* TiNbV (P4/nmm), (110) surface, 6.7 Å film: PBEsol γ<sub>surf</sub> 2.23 J m⁻²
* L12 TiPt3 (Pm-3m), Ru substituting for Ti, 1 in 8: LDA (remark: doubtful) density of states within about 0.4 eV of the Fermi energy 0.686 states/eV per atom
* V5Ru2Fe (I4/mmm), (100) surface, 4.1 Å film: SevenNet-0 (machine-learned potential) γ<sub>surf</sub> 2.10 J m⁻²
* Al<sub>8</sub>Ir<sub>2</sub>W(001) surface (Immm, #71), t<sub>film</sub> = 16.5 Å: PBEsol work function Φ 4.78 eV
* thortveitite-type Ca<sub>2</sub>As<sub>2</sub>O<sub>7</sub>(110) surface, t<sub>film</sub> = 5.5 Å: PBEsol (remark: doubtful: the cells may differ in a second way, such as a distortion that only some of them made, so their differences needn't come from the stated change) γ<sub>surf</sub> 0.65 J m⁻²
* Ag2ZnSiS4 (Pmn21): r2SCAN electron effective mass 0.23 mₑ
* Ni2AsSe2 (P63/mmc), sheet, 1 layer: r2SCAN+D3(BJ) energy of cleavage 0.60 J m⁻²
* CuSc<sub>2</sub>Ge<sub>2</sub> (C2/m, #12): MACE-MPA-0 (machine-learned potential) ΔE<sub>f</sub> -0.69 eV atom⁻¹
* GaRh<sub>2</sub>Ta (P4/mmm, #123): PBEsol θ<sub>D</sub>^el 390.8 K
* AmOCl (P4/nmm, #129), neutral Li<sub>i</sub>, simulation box of 24 atoms: LDA+U net spin magnetisation per cell 49 μB, maximum site-projected spin moment 5.410 μB
* Ti3In (Pm-3m), (111) surface, 4.7 Å film: PBEsol γ<sub>surf</sub> 1.79 J m⁻²
* Au<sub>4</sub>SrBa (Immm, #71): r2SCAN average volume per atom 26.9 Å3/atom
* NiMoB<sub>2</sub>(001) surface (Pnma, #62), t<sub>film</sub> = 4.5 Å: LDA calculated band gap 0.00 eV
* ZnGePAs (Cc, #9): v2-sregTM directional harmonic mean hole mass ⟨1/m<sub>h</sub>*⟩⁻¹ 0.176 mₑ
* TiAg2Cu3Al4 (Cm), Li substituting for Ag (13-fold site), 1 in 6: TM density of states within about 0.4 eV of the Fermi energy 0.499 states/eV per atom
* Sc<sub>6</sub>Sb<sub>5</sub>Se(010) surface (C2/m, #12), t<sub>film</sub> = 18.3 Å: HSE06 (remark: doubtful: it includes the strain energy of another functional's geometry) γ<sub>surf</sub> 1.12 J m⁻²
* Pt3Ag2 (P1), neutral Ag vacancy (site 3 of 4), 30-atom cell, Pt-rich: r2SCAN+SOC (remark: doubtful: it includes the strain energy of another functional's geometry) ΔE<sub>f</sub> 1.18 eV
* SnCuAgTe<sub>3</sub>(010) surface (P2<sub>1</sub>/m, #11), t<sub>film</sub> = 6.4 Å: HISS calculated direct band gap 0.509 eV
* LuLiSe<sub>2</sub> (R-3m, #166): SOGGA average volume per atom 21.1 Å3/atom
* PtLaGe<sub>2</sub> (Cmcm, #63): PET-OMAD-S (machine-learned potential) lowest zone-center optical phonon frequency (negative if imaginary) -41.47 cm^-1
* Ti5Ru3 (P4/mmm), (110) surface, 10.8 Å film: LDA work function Φ 4.11 eV
* Ga<sub>3</sub>AlZn<sub>2</sub>Cu<sub>4</sub> (Pmm2, #25): r2SCAN mass per unit volume 7.151 g/cm3, average nearest-neighbour interatomic distance 2.473 Å, avg. distance from Al to its 10 NNs 2.700 Å, avg. distance from Ga to its 10 NNs 2.675 Å
* AlPd<sub>5</sub>Mg<sub>2</sub>(100) surface (Pbam, #55), t<sub>film</sub> = 5.4 Å: r2SCAN work function Φ 3.97 eV
* RhMnZr<sub>2</sub>(110) surface (P4/mmm, #123), t<sub>film</sub> = 11.3 Å: r2SCAN magnetic moment per atom 0.47 Bohr magnetons per atom
* Ta<sub>2</sub>Se (P4/nmm, #129), Na<sub>Ta</sub> (13-fold site), substitution level 1/16: rVV10 substitution energy E<sub>sub</sub> 0.48 eV
* Mn<sub>3</sub>Zr<sub>3</sub>Ge<sub>2</sub>Si(10-10) surface (P-62m, #189), t<sub>film</sub> = 11.3 Å: PBEsol magnetic moment per atom 0.73 Bohr magnetons per atom
* Ag3In (C2/m), neutral Ag vacancy (site 3 of 3), 32-atom cell: PBEsol density of states within about 0.4 eV of the Fermi energy 0.315 states/eV per atom
* Au<sub>4</sub>Y<sub>2</sub>MgCa (R-3m, #166), Cd<sub>Ca</sub>, substitution level 1/4: M06-SX density of states within about 0.4 eV of the Fermi energy 0.398 states/eV per atom
* Ta<sub>3</sub>HfSi<sub>2</sub>(110) surface (Fmm2, #42), t<sub>film</sub> = 4.4 Å: HSE06 work function Φ 4.00 eV
* BaCaSnAsP (Cmc21): MACE-MPA-0 (machine-learned potential) average volume per atom 29.8 Å3/atom
* RhBa<sub>6</sub>Sb<sub>2</sub> (P31m, #157), neutral C<sub>i</sub>, simulation box of 27 atoms: PBEsol density of states within about 0.4 eV of the Fermi energy 0.734 states/eV per atom
* In<sub>7</sub>PAs<sub>4</sub>Sb<sub>2</sub> (P1, #1), neutral As<sub>i</sub>, 28 atoms per supercell, pure elements as reference: r2SCAN+D4+SOC (remark: doubtful: it includes the strain energy of another functional's geometry) ΔE<sub>f</sub> 2.79 eV